{"formula": "ZnF2(110) surface", "case": "top Zn atom (originally bonded to 5 F) carrying 2 dmae (the surface has 2 F fewer; dmae = 2-dimethylaminoethoxide), cell area 1.65 nm²", "xc": "r2SCAN+rVV10", "remark": "a state may be metastable", "Bader atomic charge of Zn [e]": 1.45, "sum of the Bader charges of the ligands [e]": -1.01, "displacement of the Zn atom away from the surface [Å]": 0.08, "shortest bond length between the Zn atom and the surface [Å]": 1.96, "number of bonds still linking the Zn atom to the surface": 3}
{"formula": "non-crystalline In–Ga–Zn oxide with [In]:[Ga]:[Zn] = 2:3:1", "case": "O atom (bonded to 4 In; 3.95 Å from the defect) at interstitial H (charge -1; as a hydroxyl; nearest metals Ga at 2.3 Å, Zn at 2.5 Å, In at 2.6 Å, Ga at 3.1 Å and In at 3.1 Å)", "xc": "LAK on r2SCAN geometries", "remark": "such values missed their lab check; a learned potential made the glass; metals trap two of the electrons, and in HSE06 such forms are almost never as stable as charge +1; includes a lasting rearrangement of the glass; the sign means little, as η is near 1", "¹⁷O QCC (C_Q) [MHz]": 3.20}
{"formula": "rhombohedral AlLaO3", "case": "V_Al, net magnetization 2 μB (q = +1), 1 μB (q = 0), metastable geometry for q = 0", "xc": "DD-r2SCAN", "remark": "the same atoms are lower as another defect; such values missed their lab check", "Franck–Condon shift dFC in charge state +1, from the geometry of charge state 0 [eV]": 1.12, "HR factor, q = +1, starting at the q = 0 geometry": 36, "energy of the effective phonon mode at charge +1, 1D configuration coordinate for the +1/0 transition [meV]": 25, "Franck–Condon shift dFC in charge state 0, from the geometry of charge state +1 [eV]": 1.60, "HR factor, q = 0, starting at the q = +1 geometry": 50, "energy of the effective phonon mode at charge 0, 1D configuration coordinate for the +1/0 transition [meV]": 28}
{"formula": "initially bare monoclinic ZrO2(-111), then modified (O replaced by 2 F: 10.5 per nm²)", "case": "recoil ejection of ZrF from the surface, kick along the outward normal to the group ZrF as a whole with ligands that it shared with its neighbours, which has 3 Zr-O, 4 Zr-F and 1 F-Zr bonds to the surface and whose Zr lies 4.33 Å below the highest atom, 1.33 nm² cell at 0 K, one trajectory after a recoil of 19.78 eV, the departing fragment being the kicked atoms with any ligands that hung on them, less any that have broken away", "xc": "r2SCAN molecular dynamics", "remark": "may be off, as the trajectory didn't conserve energy well", "drag-back force on the escaping fragment at 84.69 fs [eV/Å]": 3.11, "drag-back force on the escaping fragment at 101.42 fs [eV/Å]": 4.79, "drag-back force on the escaping fragment at 123.56 fs [eV/Å]": 3.07, "drag-back force on the escaping fragment at 160.08 fs [eV/Å]": -0.17, "drag-back force on the escaping fragment at 193.18 fs [eV/Å]": 0.78, "drag-back force on the escaping fragment at 231.7 fs [eV/Å]": 1.50}
{"formula": "w-AlN", "case": "Ca_Al-Ca_Al pair, charge -1, spin 1/2, about Cs symmetry, nucleus: N with 2 Al at 1.84 Å and 2 Ca at 2.21 to 2.27 Å, with the most spin", "xc": "HSE06", "smallest-magnitude principal value of the ¹⁴N hyperfine tensor [MHz]": -18.4, "intermediate-magnitude principal value of the ¹⁴N hyperfine tensor [MHz]": -19.1, "principal ¹⁴N hyperfine coupling constant of largest magnitude [MHz]": 89.3, "core spin-polarisation contribution to the ¹⁴N Fermi contact term [MHz]": -35.8}
{"formula": "pristine W(110)", "case": "surface W atom (bonded to 10 W, and to Cl of the adsorbate; level with the adsorbate-free surface's top heavy atom; one of 3 alike) beside the adsorbed product of the step AlCl3 → AlCl2* + Cl*, adsorbed at an areal density of 0.88/nm²", "xc": "r2SCAN ΔSCF on r2SCAN+rVV10 geometries", "remark": "its lab check passed, but had no case like this; the product may have lower forms", "W 4f7/2 binding energy (referenced to the Fermi level, calibrated to one measured line) [eV]": 31.23, "binding energy offset of the tungsten 4f7/2 photoemission peak from the substrate's own peak [eV]": -0.16, "initial-state contribution to the W 4f7/2 core-level shift relative to the substrate peak [eV]": 0.03, "core-hole screening contribution to the W 4f7/2 BE shift relative to the substrate signal [eV]": -0.19}
{"formula": "amorphous In-Ga-O with In:Ga = 3:1", "case": "O atom (bonded to 3 In; 2.76 Å from the defect) at interstitial H (charge +1; as a hydroxyl; nearest metals In at 2.4 Å, In at 2.4 Å, In at 2.8 Å, In at 2.9 Å and In at 2.9 Å)", "xc": "LAK on r2SCAN geometries", "remark": "such values missed their lab check; a learned potential made the glass", "¹⁷O QCC (C_Q) [MHz]": 3.04}
{"formula": "reaction Al(CH3CH(CH2)CH3)2(acac)* → Al(CH3CH(CH2)CH3)(acac)* + CH3CH(CH2)CH3* on Al-terminated NiAl(100)", "case": "acac: acetylacetonate", "xc": "harmonic transition-state theory on RPBE//rev-vdW-DF2", "base-10 logarithm of the forward reaction rate constant in s⁻¹ at 200 °C": 6.9, "base-10 logarithm of the forward reaction rate constant in s⁻¹ at 300 °C": 7.9, "base-10 logarithm of the forward reaction rate constant in s⁻¹ at 400 °C": 8.6, "common logarithm of the rate constant of the back reaction in s⁻¹ per site, at 300 °C and unit coverages": 0.0, "log10 of the reactive sticking coefficient at 300 °C": -4.3}